Crystal	Functional	Result
TaAs(103) on Sr2Ge(001)	r2SCAN+rVV10	shortest interfacial contact distance 2.55 Å; dipole potential step across the interface 2.49 eV
WB2(0001) on cubic C(100)	r2SCAN+rVV10	shortest interfacial contact distance 2.13 Å; dipole potential step across the interface -0.30 eV
BaCO3(101) on SrBi2Ta2O9(100)	r2SCAN+rVV10	shortest interfacial contact distance 2.44 Å
HfSiS(001) on cubic HfO2(110)	r2SCAN+rVV10	shortest interfacial contact distance 2.72 Å; dipole potential step across the interface 0.12 eV
Sr(10-10) on Cs2O(0001)	r2SCAN+rVV10	shortest interfacial contact distance 4.54 Å; dipole potential step across the interface 1.09 eV
Cmcm CrB(010) on Pnma NdScO3(101)	r2SCAN+rVV10	shortest interfacial contact distance 1.90 Å; dipole potential step across the interface 1.63 eV
TaN(10-10) (P-6m2) on FeAs2(101)	r2SCAN+rVV10	shortest interfacial contact distance 1.98 Å; dipole potential step across the interface 0.89 eV
Ti5Si3(10-10) on AlF3(01-12)	r2SCAN+rVV10	shortest interfacial contact distance 1.99 Å; dipole potential step across the interface -2.08 eV